Calculated properties

rVV10 run on silver chromium thiophosphate (AgCrP2S6) (space group P2/c, #13) (remark: not the ground state; doubtful) finished: harmonic average of the effective mass of holes over crystal directions = 1.969 m₀
rVV10 run on gallium sesquisulfide (Ga2S3) (space group Cmc21, #36), freestanding sheet, 2-layer slab finished: harmonic average of the effective mass of holes over crystal directions = 1.616 m₀
r2SCAN run on BaPbZr2O6 (space group Imm2) finished: harmonic average of the effective mass of holes over crystal directions = 1.225 m₀
r2SCAN run on SnPt2Se6 (space group P-31m, #162), freestanding sheet, layer number N = 1 (remark: doubtful) finished: harmonic average of the effective mass of holes over crystal directions = 0.878 m₀
r2SCAN+D4 run on As4TeS5 (space group Cm) finished: harmonic average of the effective mass of holes over crystal directions = 0.476 m₀
PBEsol run on ScNaNb2O7 (space group C2, #5) (remark: doubtful) finished: harmonic average of the effective mass of holes over crystal directions = 3.104 m₀
PBEsol run on KGaSe2 (space group C2/c, #15) finished: harmonic average of the effective mass of holes over crystal directions = 0.948 m₀, Hill shear modulus = 8.59 GPa, VRH-averaged elastic modulus E = 21.97 GPa, polycrystalline Poisson's ratio ν (Hill average) = 0.279, longitudinal wave velocity of the polycrystalline aggregate = 2.715 km/s, polycrystalline shear wave velocity = 1.503 km/s
HSEsol run on Cs3RbNa2As2 (space group P3m1) (remark: doubtful) finished: harmonic average of the effective mass of holes over crystal directions = 2.410 m₀
r2SCAN+D3(BJ)-ATM run on W4MoS6Te4 (space group Cm, #8), freestanding sheet, 2-layer slab finished: harmonic average of the effective mass of holes over crystal directions = 2.398 m₀
rVV10 run on Ga2TeSe4 (space group C2/m, #12) finished: harmonic average of the effective mass of holes over crystal directions = 0.461 m₀, Hill shear modulus = 13.72 GPa, VRH-averaged elastic modulus E = 34.39 GPa, maximum zone-centre vibrational frequency of the computational cell = 275.6 1/cm, polycrystalline Poisson's ratio ν (Hill average) = 0.253
PBEsol run on Mg7ZnSeTe7 (space group Pmm2, #25) finished: harmonic average of the effective mass of holes over crystal directions = 0.415 m₀, Hill shear modulus = 13.07 GPa, VRH-averaged elastic modulus E = 35.23 GPa, maximum zone-centre vibrational frequency of the computational cell = 290.1 1/cm, Mg8SeTe7–Zn8SeTe7 mixing energy (Pmm2 endmembers as reference) = 6.644 meV atom⁻¹, polycrystalline Poisson's ratio ν (Hill average) = 0.348
mBJ run on Na5AsO4Te (space group P4/nmm, #129) (remark: doubtful) finished: harmonic average of the effective mass of holes over crystal directions = 3.342 m₀
PBEsol run on Zr4Rh4Sb3As (space group P-43m, #215) finished: harmonic average of the effective mass of holes over crystal directions = 0.419 m₀, Hill shear modulus = 67.55 GPa, VRH-averaged elastic modulus E = 176.8 GPa, maximum zone-centre vibrational frequency of the computational cell = 233.8 1/cm, ZrRhSb–ZrRhAs mixing energy (F-43m endmembers as reference) = 15.43 meV atom⁻¹, polycrystalline Poisson's ratio ν (Hill average) = 0.309
PBEsol run on Sr2ZnO2I2 (space group I4/mmm) finished: harmonic average of the effective mass of holes over crystal directions = 0.713 m₀
mBEEF run on ScPbIO6 (space group P312, #149) finished: harmonic average of the effective mass of holes over crystal directions = 0.676 m₀
r2SCAN+rVV10 run on CoRh3Te4Br4 (space group R3m) (remark: doubtful) finished: harmonic average of the effective mass of holes over crystal directions = 1.780 m₀
WC run on chalcopyrite BeGeAs2 finished: harmonic average of the effective mass of holes over crystal directions = 0.171 m₀
LDA+U run on LiFeSn2O6 (space group R3, #146) finished: harmonic average of the effective mass of holes over crystal directions = 1.833 m₀, largest local magnetic moment (spin contribution) = 4.143 μB
PBEsol run on CsPbInBr6 (space group P312, #149) (remark: doubtful) finished: harmonic average of the effective mass of holes over crystal directions = 6.688 m₀
r2SCAN+D3(BJ) run on ordered In0.5Ga0.5Se (space group Pmm2, #25) finished: harmonic average of the effective mass of holes over crystal directions = 0.279 m₀
WC run on ilmenite-type MgGeO3 (space group R-3) finished: harmonic average of the effective mass of holes over crystal directions = 1.960 m₀
PBEsol run on CoS2Cl2 (space group C2/m) finished: harmonic average of the effective mass of holes over crystal directions = 0.898 m₀
r2SCAN run on aluminium vanadate (AlVO4) (space group Fd-3m, #227) finished: harmonic average of the effective mass of holes over crystal directions = 1.416 m₀
PBEsol run on NaLiTiF6 (space group P312) (remark: doubtful) finished: harmonic average of the effective mass of holes over crystal directions = 2.450 m₀